Simulation summary

monoclinic SnSi2O6 (#5), +2.4% biaxial strain in the (100) plane
functional: DFT (PBEsol)
remark: doubtful
orientationally averaged effective hole mass (harmonic average): 3.464 m₀

tetragonal cesium sodium bismuth chloride (Cs2NaBiCl6) (#123), at 8 GPa
functional: DFT (PBEsol)
orientationally averaged effective hole mass (harmonic average): 0.436 m₀